First-principles data

compound & space group & case & theory & formation energy [eV] \\
\hline
MgCdZnO$_{3}$ & P2$_{1}$ & neutral Zn on the Cd site, supercell size: 24 atoms, reference: pure elements & SevenNet-0 (machine-learned potential) & -0.79 \\
Ge$_{2}$Si$_{5}$C & I$\bar{4}$ & neutral interstitial Li atom, supercell size: 32 atoms, reference: pure elements & PBE & 0.45 \\